When the (11-20) facet of NbTa2HfN4 in P3m1 (7.5 Å thin film) is calculated with r²SCAN, the surface formation energy is 2.68 J/m².